LaAu2Ag2 (space group I4/mmm), (100) surface, 6.0 Å film | DFT-HSE06 (remark: doubtful: it includes the strain energy of another functional's geometry) | γ_surf 0.97 J/m^2
Rh-Pt compound RhPt3 (space group R-3m), (11-20) slab, thickness t = 6.9 Å | DFT-r2SCAN | electron work function 4.94 eV
half-Heusler RhTiSb (space group F-43m), (110) slab, thickness t = 6.4 Å | BEEF-vdW | γ_surf 1.54 J/m^2
Fe2Ba3O5Te (space group P4/mmm) | PBEsol+DMFT (remark: not the ground state) | largest persistent d-electron local moment in the paramagnet 4.688 μB | largest equal-time local magnetic moment of any d shell 4.717 μB
YCrO4 (yttrium chromium oxide) (space group I41/amd), (110) slab, thickness t = 7.5 Å | DFT-r2SCAN | ⟨d_NN⟩ 1.798 Å | extent of the slab's atomic coordinates along the surface normal 7.025 Å | shortest interatomic distance 1.670 Å
Ba2ZrSnO6 (barium zirconium tin oxide) (space group Fm-3m), lead incorporated on the tin sublattice (PbSn), 1 in every 4 substituted | DFT-PBEsol (remark: doubtful: it includes the strain energy of another functional's geometry) | substitutional energy 2.50 eV
Y2Nb2C3 (space group C2/m), (110) surface, 9.7 Å film | r2SCAN+D3(BJ) | γ_surf 2.37 J/m^2
Sr3VN3 (strontium vanadium nitride) (space group Cmcm), neutral vacancy on the strontium sublattice (v_Sr) (site 2 of 2), 28-atom supercell | DFT-r2SCAN | net magnetic moment of the simulation cell (spin only) 2 μB | largest single-site spin moment (m_max) 0.498 μB
Zr5C4N (space group Immm) | PET-OMat-S (machine-learned potential) | VRH shear modulus G 159.1 GPa | E_VRH 383.8 GPa | Hill-averaged Poisson ratio 0.206 | longitudinal sound speed in the polycrystalline material 8.024 km/s | isotropic aggregate V_S 4.881 km/s | Debye temperature from elastic constants 684.8 K
Sc4Ni4Ga3Si (scandium nickel gallium silicide) (space group P2/m) | DFT-r2SCAN | average volume per atom 14.8 Å^3/atom
Ni-Sn-Bi compound NiSnBi, (11-20) slab, thickness ≈ 8 Å, indices referred to the ordered cell, In substituted for the outermost Sn | DFT-HSE06 | calculated E_g 0.00 eV
tetragonal TiZn2O4, gallium incorporated on the titanium sublattice (GaTi), 1 in every 4 substituted | DFT-HSE06 (remark: doubtful: it includes the strain energy of another functional's geometry) | substitutional energy 6.43 eV
TiSiO4 (space group F-43m), neutral vacancy on the silicon sublattice (VSi), 24-atom supercell | WC | net magnetic moment of the simulation cell (spin only) 4 μB | largest single-site spin moment (m_max) 0.838 μB
Rb2NaZrOF5 (space group I4mm), (100) surface, 9.2 Å film | DFT-HSE06 | electron affinity 1.61 eV
Ca-La-Sn compound Ca3La3Sn4 (space group Amm2), yttrium incorporated on the lanthanum sublattice (YLa) (site 1 of 2), 1 in every 9 substituted | DFT-r2SCAN | electronic density of states near the Fermi level (within about 0.4 eV) 0.551 states/eV per atom
ordered W0.75Mo0.25Se2 (space group P-6m2), sulfur incorporated on the selenium sublattice (SSe) (site 4 of 4), 1 in every 24 substituted | HSE06+D3(BJ) (remark: doubtful: it includes the strain energy of another functional's geometry) | substitutional energy -0.54 eV
Ti2MnFePt2Al2 (space group P-4m2), neutral Al-on-Ti antisite, 32-atom cell, from the pure elements | DFT-PBEsol | defect formation energy 0.17 eV
CaNbB4 (space group P6/mmm) | SevenNet-l3i5 (machine-learned potential) | average volume per atom 10.6 Å^3/atom
Ti3TaSn2 (space group P-3m1) | DFT-r2SCAN | formation energy -0.33 eV/atom
CaZn2GaAl (space group Imm2), (100) surface, 10.2 Å film | DFT-HSE06 (remark: doubtful) | electronic density of states near the Fermi level (within about 0.2 eV) 0.320 states/eV per atom
Tl2Au4S3 (thallium gold sulfide) (space group Pmmn), lead incorporated on the gold sublattice (PbAu) (site 2 of 2), 1 in every 16 substituted | DFT-r2SCAN | calculated width of the largest electronic gap close to E_F 1.034 eV | calculated energy gap between occupied and unoccupied states 0.000 eV [measured: undoped Tl2Au4S3 (phase not stated): band gap 1.63 eV (direct)]
ordered Cd0.2Zn0.8O (space group I-4), (100) slab, thickness t = 7.3 Å | WC | electron affinity 4.85 eV
Ti6C2N (space group P42/mnm), (100) surface, 9.9 Å film | MS-PBEl | electron work function 2.81 eV
Hf-Zr-Al compound Hf2Zr2Al3 (space group Cmmm), neutral vacancy on the zirconium sublattice (VZr), 28-atom supercell, elemental reference states | r2SCAN+SOC (remark: doubtful: it includes the strain energy of another functional's geometry) | defect formation energy 4.12 eV
Y-Ir-Ga compound Y2Ir3Ga (space group P63/mmc), neutral vacancy on the yttrium sublattice (VY), 36-atom supercell | DFT-HSE06 | electronic density of states near the Fermi level (within about 0.4 eV) 0.522 states/eV per atom
ordered Mg0.4Cd0.6Te (space group Imm2), (100) slab, thickness t = 9.2 Å | DFT-PBEsol | electron affinity 3.68 eV
Cd3STe2 (space group Imm2), neutral vacancy on the tellurium sublattice (VTe), 30-atom supercell, elemental reference states | SCAN+rVV10 (remark: doubtful: it includes the strain energy of another functional's geometry) | defect formation energy 2.58 eV
V-Pd-Au compound VPd3Au12 (space group P4/mmm), copper incorporated on the palladium sublattice (Cu_Pd) (site 2 of 2), 1 in every 6 substituted | DFT-PBEsol | substitutional energy 0.30 eV
MnF2 (space group Pbcn), Co substituting for Mn, 1 in 8 | PBEsol+DMFT | largest persistent d-electron local moment in the paramagnet 4.919 μB | largest equal-time local magnetic moment of any d shell 4.927 μB
Ba3YSb3 (barium yttrium antimonide) (space group C2/c), rubidium incorporated on the barium sublattice (RbBa) (4-fold site), 1 in every 12 substituted | r2SCAN+SOC (remark: doubtful: it includes the strain energy of another functional's geometry) | substitutional energy 1.78 eV
Ga2In3As4Sb (space group R3m), (11-20) slab, thickness t = 6.4 Å | DFT-PBEsol | γ_surf 0.52 J/m^2
Ag-Sn compound Ag8Sn (space group I4/mmm) | PET-OMat-S (machine-learned potential) (remark: without LO-TO splitting) | highest Γ-point phonon frequency 134 cm⁻¹